Computed values

mBEEF gives Pb4Se2STe (Pm) a volume of 37 Å³ per atom.
HSE predicts that NiSn$_{2}$Pb$_{2}$ (Immm, no. 71) has a density of states within about 0.4 eV of the Fermi level of 0.419 states/eV per atom.